Hartree-Fock gives SrAgAsO4 in Cmcm a bulk modulus K of 72 GPa.
DFT (PBEsol) predicts that YScGa2O4Se2 in I4mm has a bulk modulus K of 110 GPa.
PET-OMat-S (machine-learned potential) predicts that CaScCo2Pb2 in P-3m1 has a bulk modulus K of 60 GPa.
rigid-ion Morse (force field) gives Ba2SrO3 in Immm a bulk modulus K of 62 GPa.
PET-OMAD-S (machine-learned potential) predicts that ZrNbCu2Si4 in P4mm has a bulk modulus K of 142 GPa.
DFT (PBEsol) predicts that V4GaGe in P4/mmm has a bulk modulus K of 184 GPa.
PET-OMat-S (machine-learned potential) predicts that HfTi2Ag3 in P4/mmm has a bulk modulus K of 104 GPa.
DFT (PBEsol) predicts that TaPt in Amm2 has a bulk modulus K of 250 GPa.
DFT (PBEsol) predicts that LaBiO2Se in P21/m has a bulk modulus K of 80 GPa.
DFT (PBEsol) gives Cu5SnSb in P4/mmm a bulk modulus K of 113 GPa.
PET-OMAD-S+D3(BJ) (machine-learned potential) predicts that InGaAl2Sb4 in P-4m2 has a bulk modulus K of 52 GPa.
PET-OMat-S (machine-learned potential) gives RuNiAl2 in Fm-3m a bulk modulus K of 179 GPa.